Relaxed structures from a DFT study of N on Si's site near the interface of SiO2 on Si(001)

They can include metastable forms and reference structures, such as a clean host or a free molecule. Learned potentials proposed many of the starting structures, and made any amorphous part.

A periodic cell (H6NO86Si165, net moment 1 μB), relaxed in r2SCAN:
258
Lattice="12.1738 0 0 0 12.1738 0 -0.3008 0.1299 29.8115" pbc="T T T"
O 0.961 8.37 0.017
O 5.977 6.093 0.122
O 3.809 1.425 0.228
Si 9.334 11.282 0.15
Si 2.46 8.987 0.412
O 10.431 10.158 0.521
Si 2.259 0.957 0.554
Si 5.288 1.954 0.717
Si 4.485 5.577 0.651
Si 7.463 6.637 0.7
Si 11.72 7.738 0.658
Si 7.096 10.585 0.654
Si 11.898 3.944 0.75
Si 9.555 3.309 0.929
O 9.782 0.334 1.091
Si 2.323 11.019 1.7
Si 3.517 7.374 1.824
Si 6.112 0.115 1.95
Si 1.106 2.465 1.964
Si 12.085 5.913 1.99
Si 7.198 8.611 1.957
Si 10.919 9.502 1.969
Si 4.815 3.765 2.092
Si 8.405 4.984 2.074
Si 9.624 1.44 2.29
Si 1.752 6.693 3.249
Si 0.532 10.497 3.222
Si 4.172 11.596 3.161
Si 2.908 3.175 3.333
Si 5.314 8.031 3.262
Si 6.627 4.308 3.449
Si 10.248 5.586 3.413
Si 9.032 9.138 3.352
Si 7.748 0.75 3.513
Si 11.577 1.815 3.477
Si 3.544 1.252 4.581
Si 1.12 8.593 4.551
Si 4.755 9.84 4.636
Si 10.868 3.704 4.724
Si 2.339 4.973 4.71
Si 5.967 6.197 4.671
Si 8.444 11.008 4.698
Si 0.001 0.035 4.817
Si 9.632 7.376 4.773
Si 7.122 2.536 4.896
Si 11.504 8.013 6.015
Si 2.926 9.21 5.971
Si 6.595 10.401 6.027
Si 1.849 0.749 6.141
Si 5.211 1.899 6.146
Si 9.049 3.098 6.104
Si 0.527 4.347 6.066
Si 4.157 5.553 6.058
Si 7.779 6.754 6.073
Si 10.279 11.603 6.067
Si 6.004 0.054 7.402
Si 9.763 1.286 7.418
Si 8.323 4.893 7.429
Si 12.047 6.169 7.375
Si 3.538 7.397 7.364
Si 7.193 8.579 7.419
Si 10.881 9.788 7.425
Si 2.379 11.01 7.395
Si 1.418 2.711 7.527
Si 4.411 3.709 7.532
N 2.81 3.535 8.413
Si 7.88 0.661 8.736
Si 10.214 5.51 8.739
Si 1.73 6.714 8.713
Si 11.648 1.925 8.756
Si 6.442 4.227 8.764
Si 5.378 7.919 8.763
Si 9.045 9.151 8.772
Si 0.549 10.398 8.755
Si 4.211 11.538 8.765
Si 2.423 4.709 9.775
Si -0.052 0.059 10.114
Si 7.219 2.453 10.108
Si 10.887 3.692 10.101
Si 5.988 6.077 10.128
Si 9.634 7.301 10.128
Si 1.128 8.532 10.08
Si 4.799 9.729 10.129
Si 8.445 11 10.1
Si 3.609 1.101 10.191
Si 0.656 4.207 11.336
Si 4.128 5.377 11.381
Si 11.491 7.901 11.441
Si 2.95 9.099 11.434
Si 10.277 11.616 11.445
Si 1.753 0.608 11.507
Si 5.418 1.803 11.465
Si 9.056 3.087 11.454
Si 7.82 6.659 11.499
Si 6.624 10.376 11.46
Si 0.033 6.04 12.723
Si 9.684 1.28 12.812
Si 4.81 3.61 12.822
Si 3.515 7.25 12.77
Si 7.197 8.523 12.777
Si 10.845 9.743 12.754
Si 2.339 10.906 12.782
Si 6.014 12.184 12.845
Si 1.199 2.461 12.862
Si 8.455 4.844 12.905
Si 10.403 5.467 14.127
Si 5.359 7.917 14.106
Si 9.003 9.169 14.106
Si 0.502 10.285 14.098
Si 4.146 11.518 14.13
Si 7.85 0.716 14.167
Si 11.508 1.886 14.193
Si 1.749 6.649 14.218
Si 3.059 2.981 14.267
Si 6.582 4.204 14.26
Si 9.758 7.359 15.392
Si 8.387 11.03 15.437
Si -0.09 12.133 15.408
Si 5.987 6.142 15.472
Si 1.067 8.493 15.542
Si 4.779 9.727 15.517
Si 3.595 1.072 15.619
Si 10.934 3.691 15.624
Si 2.515 4.856 15.588
Si 7.155 2.367 15.738
Si 7.966 6.575 16.619
Si 10.298 11.404 16.717
Si 2.845 9.312 16.802
Si 6.443 10.886 16.756
Si 1.784 12.244 16.802
Si 8.892 3.538 16.876
Si 0.694 4.291 16.921
Si 11.27 8.419 16.869
Si 5.543 1.016 16.989
Si 4.318 5.542 17.002
O 8.297 5.051 17.119
O 10.769 9.922 17.233
O 2.331 10.781 17.299
O 0.429 5.742 17.613
H 4.814 4.315 17.698
H 10.055 0.103 17.896
O 7.882 7.626 17.868
O 1.286 0.716 18.214
O 1.044 3.3 18.173
O 3.093 8.396 18.154
O 6.878 10.135 18.165
O 9.225 3.086 18.419
O 11.355 7.808 18.382
Si 4.161 7.266 18.645
Si 11.72 6.312 18.84
Si 7.049 8.65 18.796
O 5.568 8.022 18.947
Si 1.593 2.057 19.044
O 10.378 5.438 18.973
Si 4.619 1.326 19.199
O 3.205 2.168 19.236
Si 9.671 4.126 19.591
O 4.339 12.004 19.806
O 3.727 6.695 20.127
O 5.636 2.12 20.186
O 0.41 6.304 20.185
O 7.851 8.798 20.188
O 8.41 4.626 20.442
O 0.793 1.955 20.45
O 10.764 3.388 20.487
H 2.134 11.011 20.587
O 6.079 5.715 20.802
O 8.014 1.467 21.086
H 2.415 7.939 21.067
O 8.717 11.137 21.117
Si 3.465 11.387 21.053
O 10.6 0.853 21.159
Si 11.545 2.18 21.188
Si 4.71 6.346 21.392
Si 6.559 2.02 21.511
Si 7.277 4.916 21.533
Si 8.128 9.684 21.516
Si 9.114 0.426 21.659
Si 0.549 6.926 21.667
O 1.739 8.013 21.748
O 4.206 10.095 21.684
O 6.729 3.509 22.123
O 11.342 7.65 22.072
O 3.352 0.355 22.201
O 5.059 7.694 22.2
O 4.007 5.235 22.327
O 6.726 9.805 22.299
O 9.203 9.021 22.503
O 5.867 1.065 22.633
O 0.789 5.662 22.648
Si 5.237 9.253 22.586
O 11.787 2.651 22.717
O 7.78 5.83 22.774
Si 4.342 1.134 23.207
O 3.911 2.685 23.177
O 9.98 4.579 23.201
Si 10.397 8.237 23.227
O 9.019 0.505 23.277
Si 3.884 4.231 23.591
Si 11.004 3.508 23.848
Si 8.962 5.65 23.867
O 9.741 7.041 24.11
Si 1.081 5.298 24.186
O 11.273 9.162 24.235
O 4.991 9.433 24.186
O 2.464 4.498 24.304
O 11.294 0.24 24.468
Si 9.841 0.929 24.596
O 4.247 0.453 24.681
O 10.085 2.52 24.733
O -0.087 4.312 24.742
O 5.052 4.519 24.684
O 1.138 6.663 25.035
O 1.694 12.007 24.962
O 4.809 7.062 25.134
O 8.403 5.117 25.279
Si 5.435 8.518 25.453
O 7.061 8.517 25.616
Si 0.22 12.166 25.613
Si 3.085 0.115 25.758
Si 11.175 9.387 25.847
O 9.07 0.457 25.914
Si 4.952 5.629 25.861
O 9.585 9.436 26.127
O -0.243 10.759 26.309
Si 1.119 7.382 26.48
O 2.259 8.532 26.5
O 0.314 1.328 26.571
O 11.864 8.14 26.639
Si 8.064 9.287 26.639
O 2.91 1.408 26.729
O 6.288 5.762 26.75
O 3.306 11.018 26.727
Si 7.761 5.101 26.756
O 3.683 5.262 26.774
O 7.455 10.777 26.836
O 4.812 8.988 26.878
O 7.477 3.584 27.218
Si 8.274 12.123 27.205
Si 3.317 9.493 27.255
Si 1.559 1.941 27.46
O 1.753 3.563 27.62
O 1.39 6.22 27.598
O 7.261 1.067 27.761
Si 2.483 5.019 27.818
O 8.737 5.918 27.767
O 8.141 8.501 28.049
Si 7.283 2.54 28.427
O 9.307 11.775 28.401
Si 8.729 7.187 28.812
O 3.008 9.41 28.844
O 1.272 1.23 28.891
H -0.183 4.299 29.148
H 5.995 10.512 29.229
O 5.886 2.64 29.257
O 3.165 5.17 29.283
O 10.252 7.491 29.347
O 8.553 2.802 29.388

A periodic cell (H6NO86Si165, net moment 1 μB), relaxed in r2SCAN:
258
Lattice="12.1738 0 0 0 12.1738 0 -0.3008 0.1299 29.8115" pbc="T T T"
O 0.974 8.33 0.027
O 5.996 6.056 0.138
O 3.818 1.392 0.233
Si 9.345 11.252 0.151
Si 2.471 8.954 0.423
O 10.434 10.117 0.517
Si 2.267 0.928 0.559
Si 5.297 1.922 0.722
Si 4.497 5.548 0.656
Si 7.48 6.61 0.714
Si 11.732 7.695 0.664
Si 7.107 10.549 0.67
Si 11.911 3.914 0.76
Si 9.565 3.286 0.932
O 9.815 0.305 1.081
Si 2.329 10.987 1.704
Si 3.528 7.338 1.841
Si 6.119 0.081 1.955
Si 1.117 2.435 1.974
Si 12.103 5.876 2.009
Si 7.204 8.572 1.981
Si 10.922 9.457 1.962
Si 4.823 3.734 2.096
Si 8.431 4.961 2.092
Si 9.638 1.41 2.279
Si 0.533 10.446 3.21
Si 4.178 11.561 3.17
Si 2.921 3.139 3.344
Si 1.771 6.646 3.275
Si 5.319 7.98 3.29
Si 6.639 4.281 3.447
Si 10.278 5.542 3.446
Si 9.048 9.098 3.36
Si 7.771 0.711 3.502
Si 11.584 1.784 3.48
Si 3.552 1.218 4.592
Si 1.128 8.554 4.558
Si 4.758 9.801 4.646
Si 2.361 4.923 4.744
Si 5.964 6.136 4.714
Si 8.451 10.972 4.696
Si 10.919 3.659 4.769
Si 9.65 7.342 4.787
Si -0.014 12.153 4.789
Si 7.157 2.506 4.872
Si 11.525 7.969 6.034
Si 2.933 9.158 5.982
Si 6.6 10.372 6.027
Si 1.825 0.671 6.106
Si 5.26 1.866 6.12
Si 9.063 3.074 6.106
Si 0.592 4.273 6.14
Si 4.157 5.464 6.133
Si 7.79 6.73 6.082
Si 10.28 11.565 6.068
Si 6.006 0.031 7.389
Si 9.737 1.251 7.412
Si 8.364 4.884 7.431
Si 12.085 6.125 7.399
Si 3.552 7.351 7.383
Si 7.2 8.562 7.422
Si 10.889 9.755 7.43
Si 2.376 10.969 7.387
Si 1.399 2.532 7.567
Si 4.516 3.598 7.59
Si 7.858 0.661 8.735
N 2.966 3.076 8.743
Si 1.774 6.622 8.742
Si 4.156 11.677 8.745
Si 11.602 1.875 8.753
Si 6.493 4.255 8.77
Si 10.239 5.5 8.75
Si 5.366 7.971 8.768
Si 9.045 9.145 8.776
Si 0.555 10.362 8.761
Si 3.479 1.493 9.904
Si 2.462 4.648 9.914
Si 7.23 2.474 10.11
Si 10.903 3.677 10.103
Si 5.977 6.112 10.129
Si 9.638 7.297 10.13
Si 1.147 8.484 10.08
Si 4.764 9.828 10.105
Si 8.436 11.005 10.095
Si -0.066 12.209 10.114
Si 1.773 0.723 11.398
Si 5.329 1.891 11.361
Si 0.636 4.231 11.382
Si 4.141 5.432 11.434
Si 11.49 7.911 11.441
Si 2.949 9.137 11.423
Si 6.601 10.409 11.445
Si 10.261 11.623 11.448
Si 9.064 3.101 11.457
Si 7.814 6.679 11.498
Si 0.016 6.068 12.745
Si 10.839 9.759 12.747
Si 2.348 11 12.702
Si 5.947 0.08 12.762
Si 9.675 1.296 12.811
Si 4.813 3.644 12.831
Si 3.518 7.309 12.791
Si 7.183 8.552 12.765
Si 1.183 2.478 12.871
Si 8.451 4.862 12.905
Si 0.514 10.351 14.042
Si 7.795 0.76 14.114
Si 10.389 5.49 14.139
Si 5.362 7.954 14.119
Si 8.991 9.191 14.094
Si 4.132 11.559 14.102
Si 11.494 1.903 14.198
Si 1.743 6.691 14.221
Si 3.051 3.011 14.265
Si 6.583 4.225 14.268
Si 9.738 7.384 15.392
Si 8.351 11.071 15.387
Si -0.098 12.153 15.399
Si 5.981 6.167 15.473
Si 1.059 8.559 15.512
Si 4.768 9.772 15.503
Si 3.586 1.101 15.612
Si 10.93 3.712 15.626
Si 2.509 4.89 15.585
Si 7.149 2.388 15.737
Si 7.957 6.592 16.626
Si 6.436 10.917 16.742
Si 10.265 11.438 16.678
Si 1.774 0.099 16.795
Si 11.252 8.462 16.846
Si 2.837 9.349 16.791
Si 8.893 3.554 16.878
Si 0.692 4.319 16.92
Si 5.534 1.038 16.985
Si 4.313 5.567 17.002
O 8.293 5.066 17.117
O 10.705 9.95 17.208
O 2.328 10.816 17.303
O 0.415 5.773 17.6
H 4.806 4.34 17.7
H 10.018 0.143 17.853
O 7.871 7.632 17.883
O 3.083 8.42 18.135
O 6.888 10.154 18.14
O 1.264 0.753 18.199
O 1.05 3.34 18.18
O 9.234 3.114 18.422
O 11.359 7.849 18.358
Si 4.154 7.296 18.638
Si 11.716 6.354 18.828
Si 7.042 8.676 18.791
O 5.554 8.064 18.942
Si 1.587 2.084 19.041
O 10.374 5.479 18.978
Si 4.611 1.334 19.198
O 3.199 2.177 19.235
Si 9.675 4.159 19.591
O 4.334 12.012 19.807
O 3.723 6.725 20.123
O 5.629 2.127 20.184
O 0.414 6.348 20.169
O 7.841 8.828 20.185
O 0.788 1.978 20.447
O 8.409 4.647 20.442
O 10.77 3.424 20.489
H 2.133 11.011 20.587
O 6.076 5.734 20.794
O 10.591 0.879 21.146
O 8.006 1.478 21.087
H 2.412 7.966 21.087
O 8.721 11.151 21.128
Si 3.462 11.393 21.055
Si 11.539 2.204 21.184
Si 4.705 6.362 21.385
Si 6.551 2.031 21.509
Si 7.27 4.93 21.528
Si 8.123 9.7 21.521
Si 9.112 0.444 21.659
Si 0.542 6.946 21.662
O 4.202 10.103 21.693
O 1.73 8.034 21.764
O 6.719 3.522 22.114
O 11.329 7.659 22.064
O 3.346 0.361 22.202
O 5.057 7.703 22.203
O 4.003 5.243 22.312
O 6.722 9.82 22.305
O 9.192 9.025 22.506
O 5.862 1.076 22.634
O 0.78 5.675 22.636
Si 5.237 9.262 22.593
O 11.779 2.658 22.719
O 7.77 5.837 22.776
Si 4.337 1.14 23.208
O 3.903 2.69 23.171
O 9.963 4.572 23.205
Si 10.388 8.239 23.227
O 9.027 0.527 23.278
Si 3.88 4.239 23.577
Si 10.999 3.512 23.853
Si 8.951 5.65 23.869
O 9.736 7.038 24.107
Si 1.077 5.309 24.174
O 11.269 9.158 24.236
O 4.997 9.433 24.196
O 2.459 4.506 24.287
O 11.299 0.238 24.471
Si 9.847 0.931 24.603
O 4.244 0.455 24.682
O -0.091 4.327 24.735
O 5.048 4.523 24.67
O 10.097 2.521 24.753
O 1.143 6.669 25.028
O 1.697 11.996 24.969
O 4.805 7.059 25.138
O 8.393 5.113 25.28
Si 5.438 8.512 25.46
O 7.064 8.499 25.626
Si 0.222 12.158 25.617
Si 11.176 9.377 25.848
Si 3.088 12.28 25.764
O 9.074 0.443 25.915
Si 4.948 5.622 25.857
O 9.587 9.422 26.13
O -0.244 10.75 26.311
Si 1.123 7.375 26.48
O 2.263 8.525 26.507
O 0.317 1.317 26.579
O 11.867 8.132 26.64
Si 8.069 9.269 26.648
O 2.913 1.398 26.736
O 3.311 11.009 26.735
Si 7.753 5.086 26.758
O 3.679 5.245 26.765
O 6.281 5.748 26.752
O 7.458 10.759 26.841
O 4.818 8.98 26.887
O 7.468 3.568 27.216
Si 8.282 12.104 27.207
Si 3.322 9.483 27.263
Si 1.562 1.928 27.468
O 1.755 3.55 27.629
O 1.393 6.208 27.593
O 7.272 1.05 27.767
Si 2.485 5.007 27.818
O 8.732 5.896 27.77
O 8.156 8.481 28.057
Si 7.288 2.524 28.428
O 9.313 11.746 28.402
Si 8.738 7.162 28.818
O 1.278 1.213 28.898
O 3.015 9.388 28.854
H -0.168 4.279 29.16
H 6.009 10.465 29.244
O 5.894 2.613 29.265
O 3.176 5.16 29.279
O 8.559 2.796 29.384
O 10.267 7.445 29.351

A periodic cell (H6NO86Si165, charge +1), relaxed in r2SCAN:
258
Lattice="12.1738 0 0 0 12.1738 0 -0.3008 0.1299 29.8115" pbc="T T T"
O 0.947 8.315 -0.001
O 5.931 6.068 0.09
Si 9.264 11.217 0.136
O 3.777 1.379 0.227
Si 2.443 8.944 0.386
Si 2.224 0.916 0.531
O 10.378 10.102 0.479
Si 4.449 5.543 0.631
Si 11.7 7.669 0.613
Si 5.258 1.909 0.702
Si 11.849 3.9 0.729
Si 7.415 6.605 0.671
Si 7.039 10.503 0.666
Si 9.497 3.268 0.896
O 9.674 0.252 1.115
Si 2.291 10.969 1.665
Si 3.495 7.336 1.819
Si 6.084 0.065 1.935
Si 1.06 2.421 1.938
Si 10.865 9.412 1.904
Si 8.341 4.953 2.038
Si 12.057 5.865 1.974
Si 7.146 8.534 1.994
Si 4.781 3.726 2.071
Si 9.543 1.406 2.266
Si 0.476 10.386 3.127
Si 4.15 11.524 3.122
Si 1.734 6.654 3.23
Si 2.875 3.121 3.306
Si 10.179 5.575 3.349
Si 5.266 7.931 3.322
Si 9.006 9.095 3.34
Si 11.511 1.768 3.423
Si 6.582 4.268 3.445
Si 7.682 0.726 3.533
Si 3.506 1.172 4.52
Si 1.1 8.55 4.539
Si 10.759 3.68 4.625
Si 4.723 9.787 4.636
Si 2.304 4.927 4.681
Si 8.399 10.97 4.683
Si 12.048 12.068 4.654
Si 5.882 6.065 4.773
Si 9.614 7.34 4.768
Si 7.023 2.517 4.921
Si 1.716 0.541 5.899
Si 0.419 4.312 5.92
Si 11.51 7.954 6.023
Si 2.908 9.158 5.984
Si 6.561 10.375 6.02
Si 10.239 11.546 6.043
Si 9.005 3.058 6.076
Si 7.753 6.741 6.073
Si 5.103 1.86 6.186
Si 4.043 5.37 6.227
Si 1.268 2.495 7.095
Si 5.988 0.044 7.392
Si 9.764 1.264 7.382
Si 8.464 4.926 7.395
Si -0.04 6.103 7.365
Si 3.542 7.346 7.388
Si 7.2 8.579 7.419
Si 10.898 9.757 7.415
Si 2.366 11.006 7.37
Si 3.56 3.28 7.504
Si 7.886 0.668 8.704
Si 11.687 1.893 8.665
Si 10.328 5.523 8.767
Si 1.823 6.558 8.769
Si 5.36 8.028 8.762
Si 9.058 9.162 8.767
Si 0.576 10.352 8.751
Si 4.138 11.768 8.762
Si 6.854 4.415 8.973
N 3.437 3.233 9.298
Si 0.008 0.069 10.079
Si 3.622 1.601 10.077
Si 7.287 2.455 10.133
Si 11.003 3.676 10.073
Si 2.631 4.653 10.086
Si 9.68 7.323 10.124
Si 1.185 8.465 10.074
Si 4.766 9.893 10.111
Si 8.473 11.03 10.091
Si 5.974 6.2 10.163
Si 1.82 0.759 11.429
Si 0.702 4.238 11.427
Si 2.975 9.158 11.437
Si 6.636 10.434 11.446
Si 10.321 11.658 11.424
Si 5.462 1.888 11.497
Si 9.167 3.12 11.461
Si 7.888 6.702 11.521
Si 11.533 7.931 11.45
Si 4.231 5.514 11.582
Si 10.889 9.793 12.739
Si 2.389 11.024 12.719
Si 6.041 0.065 12.845
Si 9.732 1.3 12.825
Si 0.062 6.092 12.757
Si 7.221 8.583 12.775
Si 1.224 2.49 12.918
Si 4.89 3.67 12.906
Si 8.507 4.87 12.909
Si 3.571 7.385 12.867
Si 9.048 9.22 14.097
Si 0.555 10.373 14.057
Si 4.178 11.573 14.131
Si 7.877 0.769 14.169
Si 11.536 1.919 14.23
Si 10.444 5.515 14.156
Si 5.425 7.997 14.172
Si 3.1 3.026 14.303
Si 6.662 4.245 14.318
Si 1.783 6.712 14.254
Si 9.783 7.411 15.398
Si 8.411 11.077 15.431
Si -0.058 12.167 15.423
Si 6.037 6.189 15.503
Si 1.096 8.582 15.531
Si 4.818 9.804 15.548
Si 3.633 1.115 15.641
Si 10.972 3.733 15.641
Si 2.55 4.906 15.613
Si 7.212 2.403 15.778
Si 8.011 6.618 16.651
Si 10.318 11.454 16.719
Si 1.813 0.116 16.82
Si 2.875 9.367 16.816
Si 6.484 10.946 16.783
Si 8.949 3.578 16.909
Si 0.727 4.336 16.945
Si 11.296 8.482 16.872
Si 5.58 1.064 17.017
Si 4.358 5.58 17.019
O 8.355 5.093 17.136
O 10.769 9.971 17.245
O 2.365 10.832 17.325
O 0.445 5.794 17.608
H 4.85 4.347 17.706
H 10.067 0.169 17.884
O 7.926 7.671 17.892
O 3.112 8.426 18.147
O 1.284 0.771 18.211
O 1.063 3.355 18.204
O 6.927 10.179 18.176
O 9.297 3.129 18.442
O 11.387 7.859 18.375
Si 4.187 7.306 18.653
Si 7.078 8.692 18.812
Si 11.758 6.369 18.851
O 5.59 8.073 18.929
O 10.421 5.492 19.014
Si 1.602 2.097 19.066
Si 4.628 1.353 19.219
O 3.216 2.195 19.24
Si 9.717 4.173 19.624
O 4.348 12.022 19.797
O 3.752 6.73 20.126
O 5.633 2.148 20.207
O 0.477 6.381 20.175
O 7.86 8.821 20.213
O 8.429 4.653 20.442
O 0.806 1.98 20.468
O 10.802 3.438 20.53
H 2.151 11.003 20.569
O 6.088 5.713 20.798
Si 3.478 11.387 21.043
O 10.6 0.885 21.148
O 8.007 1.46 21.067
H 2.425 8.005 21.139
O 8.751 11.141 21.141
Si 11.557 2.201 21.212
Si 4.725 6.356 21.393
Si 6.569 2.03 21.524
Si 7.292 4.928 21.535
Si 8.14 9.7 21.546
Si 9.121 0.445 21.659
Si 0.564 6.947 21.685
O 4.221 10.09 21.661
O 1.762 8.019 21.836
O 6.76 3.517 22.131
O 11.342 7.661 22.059
O 3.361 0.349 22.193
O 5.094 7.701 22.197
O 4.006 5.247 22.317
O 6.733 9.836 22.318
O 9.196 9.012 22.534
O 5.871 1.077 22.644
O 0.763 5.655 22.638
Si 5.249 9.262 22.585
O 11.791 2.635 22.752
O 7.792 5.848 22.771
Si 4.34 1.138 23.205
O 3.901 2.687 23.153
O 9.963 4.545 23.217
Si 10.403 8.227 23.233
O 9.012 0.55 23.273
Si 3.873 4.232 23.574
Si 11.001 3.495 23.877
Si 8.963 5.64 23.871
O 9.768 7.016 24.114
Si 1.068 5.298 24.177
O 11.28 9.151 24.239
O 4.979 9.431 24.182
O 2.452 4.497 24.283
O 11.272 0.208 24.465
Si 9.831 0.924 24.607
O 4.232 0.456 24.677
O 5.036 4.51 24.675
O 10.101 2.507 24.781
O -0.094 4.319 24.755
O 1.13 6.666 25.018
O 1.68 11.985 24.959
O 4.777 7.05 25.123
O 8.38 5.108 25.273
Si 5.419 8.501 25.44
O 7.047 8.482 25.596
Si 0.204 12.144 25.605
Si 11.164 9.374 25.848
Si 3.071 12.276 25.752
O 9.044 0.431 25.909
Si 4.925 5.618 25.851
O 9.57 9.42 26.115
O -0.257 10.745 26.318
Si 1.103 7.373 26.467
O 2.243 8.523 26.489
O 0.291 1.313 26.554
O 11.848 8.126 26.643
Si 8.048 9.255 26.617
O 2.889 1.393 26.726
Si 7.721 5.07 26.74
O 6.259 5.754 26.742
O 3.3 11.007 26.725
O 3.661 5.241 26.768
O 7.425 10.739 26.82
O 4.804 8.971 26.869
O 7.414 3.552 27.185
Si 3.308 9.477 27.239
Si 8.23 12.093 27.185
Si 1.532 1.925 27.443
O 1.719 3.545 27.609
O 1.367 6.206 27.582
O 7.203 1.032 27.73
Si 2.451 4.999 27.8
O 8.698 5.859 27.773
O 8.128 8.461 28.025
Si 7.234 2.505 28.391
O 9.243 11.755 28.403
Si 8.702 7.144 28.788
O 2.999 9.375 28.832
O 1.241 1.208 28.874
H -0.234 4.265 29.129
O 5.849 2.602 29.245
O 8.511 2.769 29.347
O 3.119 5.142 29.276
O 10.236 7.415 29.308
H 5.914 10.413 29.26
